At the r²SCAN, for its lowest face level, tetragonal TaNi₄Bi (space group P4/nmm) shows a surface energy of 0.12 J/m² and an electron work function of 3.85 eV.